## AgCsO<sub>2</sub> (space group Cmcm)
r²SCAN+rVV10 results
total magnetic moment per atom: 0.00 μ_B/atom

## Ag2ScO2 (space group P-3m1)
DFT (r2SCAN) results
total magnetic moment per atom: 0.00 μ_B/atom